Formula & System & Method & Remark & Electron affinity χ of the positively poled surface, referenced to the bulk conduction band minimum [eV] & Electron affinity from the bulk CBM at the negative polar surface [eV] \\
\hline
free-standing (111) slab of polar orthorhombic (Pca21) Hf$_{0.5}$Zr$_{0.5}$O$_{2}$ with 2 cation layers & polar along c, Hf and Zr ordered in alternate layers, positive face with 4 adsorbed H$_{2}$O minus 1 H⁺, negative face with 4 adsorbed H$_{2}$O plus 1 H⁺, all per 45 Å² & r²SCAN+rVV10 & not checked against measurements; some molecules are loosely bound and turn easily; sensitive to the arrangement of H; the k-mesh can miss a band edge & 1.62 & 0.59 \\